Computed values

clean Cu(111), surface Cu atom (bonded to 9 Cu, and to S of the adsorbate; level with the adsorbate-free surface's top heavy atom; one of 3 alike) beside adsorbed atomic S, θ = 1.14 nm⁻² by PBEsol ΔSCF on r2SCAN+rVV10 geometries → core-level Cu 2p3/2 binding energy (from the Fermi level, calibrated to one measured line) 932.75 eV, core-level Cu 2p3/2 binding-energy shift (relative to the substrate's own line) -0.06 eV